* bare monoclinic HfO2(-111), ligand transfer O* + BBr3 → O-BBr2* + Br*, which hands Br to a top Hf atom (originally bonded to 6 O), 1.31 nm² cell: HSE06-D3(BJ)//r²SCAN+rVV10 (remark: not checked against measurements) adsorption energy before reaction (negative if bound) -3.47 eV, reaction energy with the separated reactants as the zero of energy -3.41 eV
* hydroxylated (0001) surface of α-quartz SiO2 with 9.7 geminal Si-OH groups per nm², etch step (*O)SiF3 + NH3(g) → *OH + SiF3(NH2)(g) (NH3 breaking the last Si-O back bond; once the site has reacted with 1 HF), in-plane cell area of 1.44 nm²: rev-vdW-DF2//r²SCAN+rVV10 (remark: not checked against measurements) reactant adsorption energy (negative if bound) -0.77 eV, E(separated products) − E(separated reactants) 0.73 eV, reaction energy E_rxn (separated reactants to separated products, best of the sites sampled) 0.36 eV, final-state energy relative to the separated reactants (products still adsorbed) -0.07 eV
* hydroxyl-covered β-Ga2O3(010) surface bearing 5.8 terminal and 5.8 bridging OH groups nm⁻², reaction O-H* + GaMe3 → O-GaMe2* + CH4 (first ligand exchange), surface supercell of 1.37 nm²: rev-vdW-DF2//r²SCAN+rVV10 (remark: not checked against measurements) adsorption energy before reaction (negative if bound) -0.87 eV, energy of reaction between isolated reactants and isolated products -1.78 eV, reaction energy excluding product desorption (separated reactants to adsorbed products) -1.94 eV, desorption energy of the volatile product 0.16 eV
* slab of Si(111) in which every first-layer atom is bonded to one CH3, etch step (*Si)3Si(CH3) + HF(g) → (*Si)2SiF(CH3) + *SiH (HF breaking the Si-Si back bond), in-plane cell area of 1.15 nm²: HSE06-D3(BJ)//r²SCAN+rVV10 with a CCSD(T) cluster correction (remark: not checked against measurements) reactant adsorption energy (negative if bound) -0.11 eV, product energy minus the sum of the isolated reactant energies 0.23 eV
* bare (110) surface of rutile SnO2, etch step CH3Cl(g) → CH3 (on 1 O) + Cl (on 1 Sn) (CH3Cl breaking its C-Cl bond), in-plane cell area of 1.29 nm²: r²SCAN+rVV10 (remark: not checked against measurements; sensitive to the slab's thickness) reactant adsorption energy (negative if bound) -1.01 eV, product energy minus the sum of the isolated reactant energies -2.20 eV
* otherwise H-saturated Ge(001)(2×1), reaction Si2H6(g) → Si2H5* + H* (dissociative adsorption; Si2H5 goes to the Ge atom and H to the Sn atom) at the two atoms of one dimer (bare Ge and bare Sn), surface supercell of 2.56 nm²: RPBE//r²SCAN+rVV10 (remark: not checked against measurements) adsorption energy before reaction (negative if bound) 0.23 eV, reaction energy with the separated reactants as the zero of energy, to the product -0.49 eV
* β-Si3N4(0001) with a mixed termination of 6.0 NH2 nm⁻² and 6.0 NH nm⁻², etch step (*N)2(*NH)SiF + H2O(g) → (*N)2SiF(OH)···*NH2 (H2O adding across the Si-N back bond (to *NH); biaxially strained by +4%), in-plane cell area of 1.62 nm²: HSE06-D3(BJ)//r²SCAN+rVV10 with a CCSD(T) cluster correction (remark: not checked against measurements) reactant adsorption energy (negative if bound) -0.39 eV, product energy minus the sum of the isolated reactant energies 0.58 eV
* biaxially strained (+1.5%) clean Ge(001)-(2×1), reaction Si2H6(g) → Si2H5* + H* (dissociative adsorption) at the two atoms of one dimer (bare Ge and bare Ge), surface supercell of 2.64 nm²: RPBE//r²SCAN+rVV10 (remark: not checked against measurements) adsorption energy before reaction (negative if bound) 0.37 eV, reaction energy with the separated reactants as the zero of energy, to the product -0.79 eV
* H-covered Si(001)-2×1, reaction SiHCl3(g) + H* → SiHCl2* + HCl(g) (exchange with a surface group; the two bonds swap partners) at a surface Ge atom next to Si, surface supercell of 2.36 nm²: r²SCAN+rVV10 (remark: not checked against measurements) adsorption energy before reaction (negative if bound) -0.26 eV, energy of reaction between isolated reactants and isolated products 0.47 eV, reaction energy excluding product desorption (separated reactants to adsorbed products) 0.31 eV, desorption energy of the volatile product 0.16 eV
* amorphous InGaZnO4 with 6.9 OH per nm², etch step HF(g) → F (on 1 In) + H (on 1 O) (HF splitting its H-F bond, starting over Zn and O), 1.16 nm² cell: rev-vdW-DF2//r²SCAN+rVV10 (remark: not checked against measurements; one patch of a glass that a learned potential made; the surface is metastable, as it has a lower form) adsorption energy before reaction (negative if bound) -0.77 eV, reaction energy with the separated reactants as the zero of energy -0.73 eV
* hydroxylated wurtzite ZnO(0001), with 5.6 bridging OH per nm², reaction O-H* + Hf(NMe2)4 → O-Hf(NMe2)3* + HNMe2 (first ligand exchange), 1.08 nm² cell: rev-vdW-DF2//r²SCAN+rVV10 (remark: not checked against measurements; the polar slab has an unscreened field) adsorption energy before reaction (negative if bound) -2.48 eV, energy of reaction between isolated reactants and isolated products -2.63 eV, reaction energy excluding product desorption (separated reactants to adsorbed products) -3.01 eV, desorption energy of the volatile product 0.38 eV
* H/4H-SiC(0001) at a coverage of one H on every surface Si site, etch step (*C)3SiH + NF2(g) → (*C)3Si• + NHF2(g) (NF2• taking H), in-plane cell area of 0.98 nm²: r²SCAN+rVV10 (remark: not checked against measurements; on the hexagonally stacked one of this polytype's two terraces) reactant adsorption energy (negative if bound) -0.11 eV, E(separated products) − E(separated reactants) 0.70 eV, final-state energy relative to the separated reactants (products still adsorbed) 0.45 eV, E_des of the gaseous product 0.25 eV
* hydroxylated (111) surface of bixbyite-type In2O3, bearing 3.4 bridging OH groups per square nanometre, reaction O-H* + Sn(NMe2)4 → O-Sn(NMe2)3* + HNMe2 (first ligand exchange), surface supercell of 1.78 nm²: r²SCAN+rVV10 (remark: not checked against measurements) adsorption energy before reaction (negative if bound) -2.03 eV, energy of reaction between isolated reactants and isolated products -2.07 eV, reaction energy excluding product desorption (separated reactants to adsorbed products) -2.46 eV, desorption energy of the volatile product 0.39 eV
* bare W(110), reaction HfCl4 → HfCl3* + Cl* (dissociative adsorption), 1.13 nm² cell: rev-vdW-DF2//r²SCAN+rVV10 (remark: not checked against measurements) adsorption energy before reaction (negative if bound) -2.74 eV, reaction energy with the separated reactants as the zero of energy, to the product -2.63 eV, ΔE_rxn from the separated reactants to the product, at the most favourable site found -2.79 eV
* amorphous Ta2O5 surface with an OH density of 4.7 nm⁻², reaction O-H* + AlMe2Cl → O-AlMeCl* + CH4 (first ligand exchange), surface supercell of 1.27 nm²: rev-vdW-DF2//r²SCAN+rVV10 (remark: not checked against measurements; one patch of a glass that a learned potential made; other bonds change too) adsorption energy before reaction (negative if bound) -2.06 eV
* clean Ge0.875Sn0.125(001)-2×1, strained to the lattice of Ge (−1.9%), reaction SiH4(g) → SiH3* + H* (dissociative adsorption) at the two atoms of one dimer (bare Ge and bare Ge), 2.56 nm² cell: HSE06-D3(BJ)//r²SCAN+rVV10 (remark: not checked against measurements; one random arrangement of the alloy) adsorption energy before reaction (negative if bound) -0.47 eV, reaction energy with the separated reactants as the zero of energy, to the product -1.56 eV